Formula, Space group, System, Theory, Remark, Result
a-InGaZnO (In:Ga:Zn = 2:3:1), -, "Zn atom (neighbours O at 1.91, 1.97, 2.03, 2.09 and 2.47 Å; nearest metal In at 2.91 Å; 4.85 Å from the defect) at an O vacancy (charge +1; the missing O was bonded to 2 In and 1 Ga; nearest metals In at 1.7 Å, Ga at 1.8 Å, In at 2.5 Å, Ga at 2.9 Å and Zn at 3.0 Å)", LAK on r2SCAN geometries, not checked against measurements; a learned potential made the glass; the isotropic part lacks core polarization; this form is never the stable one in HSE06, isotropic ⁶⁷Zn hyperfine coupling constant 14.9 MHz; principal ⁶⁷Zn hyperfine coupling constant of smallest magnitude 13.8 MHz; principal ⁶⁷Zn hyperfine coupling constant of intermediate magnitude 14.1 MHz; largest-magnitude principal value of the ⁶⁷Zn hyperfine tensor 16.7 MHz
Cu₂O(100) at a bridging OH coverage of 5.6 nm⁻² (a proxy for the native oxide on Cu) versus amorphous SiO₂ at a surface OH coverage of 4.1 nm⁻², -, "initial uptake of HfI4 with no inhibitor, precursor pressure at the surface 10 Pa", transition-state theory on rev-vdW-DF2//r2SCAN+rVV10 (no better than guessing on published processes), "this method missed its lab check on sticking probabilities; first steps on ideal surfaces, not a film's selectivity; one patch of a glass that a learned potential made; the reference surface relaxed to a lower form; the slab has a lower form; this approach missed its lab check on selectivity; uptake on oxidised Cu may be too high", "log10 of the uptake rate ratio, surface-oxidized Cu versus SiO₂, 150 °C 0.0; log10 of the uptake rate ratio, surface-oxidized Cu versus SiO₂, 250 °C 0.0; log10 of the uptake rate ratio, surface-oxidized Cu versus SiO₂, 350 °C 0.1"
amorphous InGaZnO4 of low density (4.75 g/cm³), -, "In atom (bonded to 6 O; 3.87 Å from the defect) at interstitial H (charge -1; as H on metal; nearest metals Ga at 1.7 Å, Zn at 1.7 Å, Zn at 3.4 Å, In at 3.6 Å and Zn at 3.6 Å)", LAK on r2SCAN geometries, "such values missed their lab check, which had only other elements; a learned potential made the glass; usually not the lowest form at this charge", C_Q(¹¹⁵In) -194 MHz
2H-MoS₂, P6₃/mmc, "P(S)–Hᵢ complex, 2H phase, at the experimental lattice parameters, q = 0", DFT (r2SCAN), -, mean Bader charge per atom for 5 S atoms lying 4.9 Å from the defect center -0.63 e
gas-phase reaction Te(SiH3)Cl → TeCl + SiH3, -, -, a collision-limit estimate on CCSD(T)//PBE0-D3(BJ), not checked against measurements; spin-orbit coupling is treated only roughly, log10 of an upper bound on the high-pressure rate constant in s⁻¹ at 200 °C -10.0; log10 of an upper bound on the high-pressure rate constant in s⁻¹ at 300 °C -5.3; log10 of an upper bound on the high-pressure rate constant in s⁻¹ at 400 °C -2.0
reaction Ru(PhEt)* + O* → Ru(cyclo[C(CHCH3)CHCHCHCHCH])* + OH* on Ru(0001), -, PhEt: ethylbenzene, optB88-vdW//rev-vdW-DF2, this method puts whole depositions too far uphill, energy of reaction with all species adsorbed separately 0.43 eV
low-density a-SiO₂, -, "one CH4 molecule, TS geometry at one supercell's bottleneck, ringed by 10 Si and 10 O atoms and centred 2.07 Å from the nearest atom of the empty host, with a closest H–O contact of 2.31 Å", r2SCAN+rVV10, the glass is a bond-switching model, "ω_harm of the guest (13th highest mode, fixed host) 260 cm^-1; ω_harm of the guest (14th highest mode, fixed host) 190 cm^-1"
"hydroxylated monoclinic ZrO2(-111), with 4.5 bridging OH per nm²", -, "Hf(NO3)4 adsorbed, 1.33 nm² cell, gas at 10 Pa", transition-state theory on optB88-vdW//r2SCAN+rVV10, not checked against measurements; includes a rearrangement of the surface; the adsorbed molecule has a nearly broken bond, "log10 of the equilibrium fractional coverage by the intact molecule at 250 °C, ignoring reactions 0.0"
Ga in place of one Al atom in the top plane of the Al-terminated RuAl(100) surface, -, -, r2SCAN+rVV10 on rescaled rev-vdW-DF2 geometries, the same calculation in rev-vdW-DF2 missed its lab check on pure metals, "Ga-on-Al defect formation energy E_f (chemical potentials: gas-phase GaH₃ − 3/2 H₂ for Ga, elemental solid for Al) -1.15 eV; impurity segregation energy, E(this site) − E(same site type 5.8 Å deep) -0.32 eV"
W(001)/orthorhombic Hf₀.₅Zr₀.₅O₂/W(001) stack with 6.0 extra O atoms per nm², -, O atom (bonded to 2 Hf at 2.02 to 2.17 Å and 1 W at 2.07 Å; 2.5 Å from the defect's centre; 1.9 Å into the orthorhombic Hf0.5Zr0.5O2 from the electrode's outer plane that the polarization points away from) at interstitial O (in the electrode's outer plane that the polarization points away from) in a stack, r2SCAN ΔSCF, "atoms' shifts narrowly missed their lab check; one small model of the interface; the stack has a lower, rebuilt form", O 1s core-level shift relative to the same atom in the defect-free structure -0.06 eV
reaction Al(CH3CH(CH2)CH3)(hfac)* → Al(hfac)* + CH3CH(CH2)CH3* on Al-terminated θ-CuAl2(001), -, hfac: hexafluoroacetylacetonate, optB88-vdW//rev-vdW-DF2, the same calculation in rev-vdW-DF2 missed its lab check, activation energy (E_a) relative to the adsorbed reactant state 1.24 eV
B2 TiRe, -, after r2SCAN structural relaxation, DFT-PBEsol, -, average carrier speed at the Fermi level 7.71 ×10⁵ m/s
monoclinic HfO2, P21/c, "Sr on Hf's site next to interstitial H, net spin 1 μB at charge -2 and 0 μB at charge -3", hybrid DFT (HSE06), one charge is never the lowest (negative U); the pair isn't bound at some charges, (3-/2-) triple acceptor level above the valence band 2.82 eV; (3-/2-) triple acceptor level below the conduction band 2.90 eV
CH₂C* → CHC* + H* on Al/Rh-terminated RhAl(110), -, -, optB88-vdW//rev-vdW-DF2, not checked against measurements, energy of reaction with all species adsorbed separately 0.02 eV
amorphous organosilica (SiCOH) with a quarter of its siloxane linkages replaced by Si-CH₂-Si (represented by Si₃₂C₁₆O₄₈H₃₂), -, "reaction Si-O + HCl → Si-Cl + H-O of one molecule with one Si-O bond, at one 1.63 Å bond picked as typical, with the attacked Si bonded to 3 O and 1 C, and the leaving O to 2 Si at an angle of 140° to the bond, before the molecule comes", r2SCAN+rVV10, the glass is a bond-switching model, q_Bader(attacked Si) 3.15 e; net Bader charge on the departing O -1.64 e
W, Im3̄m, "one helium atom captured by a single vacancy, He coordinated by 14 W, vacancy formation energy included, referenced to He gas", DFT (r2SCAN), not checked against measurements, solution energy without ZPE correction 5.22 eV; solution energy E_sol including zero-point energy 5.31 eV
Ga-Zn-O in the amorphous phase (Ga:Zn at. ratio 5:1), -, "O atom (bonded to 3 Ga; 2.86 Å from the defect) (the higher in coupling of 2 such) at interstitial H (charge +1; as a hydroxyl; nearest metals Ga at 2.4 Å, Ga at 2.6 Å, Ga at 2.6 Å, Ga at 2.8 Å and Ga at 3.4 Å)", DFT (r2SCAN), such values missed their lab check; a learned potential made the glass; includes a lasting rearrangement of the glass, ¹⁷O quadrupole coupling constant (C_Q) 6.28 MHz; quadrupolar asymmetry parameter η_Q 0.29
"one Ni atom on free-standing pristine monolayer 1H-WSe₂, at 6% biaxial tension", -, -, RPBE on r2SCAN+rVV10 geometries, not checked against measurements, penetration barrier through the sheet from the landing site 0.79 eV
zinc-blende AlP, -, Tiᵢ defect, r2SCAN with HSE06 band edges, a lower state may be missing, "ZPL of the conduction-band-to-defect transition (initial charge state +2) 1.43 eV; Franck–Condon shift for electron capture at charge +2 0.16 eV; ⟨ħω⟩ (e⁻ capture, initial q = +2) 48 meV; lower limit of the Huang-Rhys parameter for electron capture at q = +2 3.3; classical NMP barrier (e⁻ capture, initial charge state +2) 2.51 eV; PL FWHM (300 K, electron capture, initial charge +2) 0.24 eV"
gaseous HfCl3(OH), -, name: trichloro(hydroxo)hafnium, ωB97M-V//ωB97X-D3(BJ), -, Hf 5d character of the excess-electron orbital in the relaxed anion 58 %; Hf 6s character of the excess-electron orbital in the relaxed anion 26 %; Cl 3p character of the excess-electron orbital in the relaxed anion 7 %; portion of the geometry-optimised anion's extra-electron orbital falling outside the shells occupied in the free atoms 8 %; root-mean-square radius of the excess electron's orbital at the optimized anion geometry 1.8 angstrom
one H2O molecule on free-standing monolayer h-BN with a ten-atom hole (two fused rings) whose 8 rim atoms each carry one H, -, "the relaxed defect's two sides differ, and one is called the upper, dissociated", r2SCAN+rVV10, "bonds of the sheet break open; the molecule pulls one of the sheet's atoms from its place; H2 comes free of the sheet; one such state, which may not be the lowest", computed E_gap(Γ) for a sheet supercell of 94 atoms 4.98 eV
gas-phase abstraction Ti(N(CH3)2)4 + CH3 → Ti(CH3NCH2)(N(CH3)2)3 + CH4, -, -, PBE0-D3(BJ)//ωB97X-D3(BJ), the same calculation in ωB97M-V missed its lab check on transition metals' reaction enthalpies, reaction enthalpy ΔH_r (298 K) -66.8 kJ mol⁻¹
TiCl₄(ads) + AlH₃(ads) → AlH₃Cl(ads) + TiCl₃(ads) on Al-terminated γ-TiAl(110), -, -, harmonic transition-state theory on optB88-vdW//rev-vdW-DF2, the same calculation in rev-vdW-DF2 missed its lab check on barriers, "log10 k_fwd (s⁻¹ per site, unit coverages) at 200 °C 8.1; log10 k_fwd (s⁻¹ per site, unit coverages) at 300 °C 8.9; log10 k_fwd (s⁻¹ per site, unit coverages) at 400 °C 9.5"
a-InGaZnO (In:Ga:Zn = 5:1:6), -, "Zn atom (bonded to 3 O; to 4 O without the defect; 3.45 Å from the defect) at an O vacancy holding one H (charge +1; as H on metal; the missing O was bonded to 1 In, 1 Ga and 2 Zn; nearest metals Zn at 1.9 Å, In at 2.0 Å, Ga at 2.9 Å, Zn at 3.5 Å and Zn at 3.6 Å)", LAK on r2SCAN geometries, such values missed their lab check; a learned potential made the glass; includes a lasting rearrangement of the glass, ⁶⁷Zn quadrupole coupling constant (C_Q) 52.7 MHz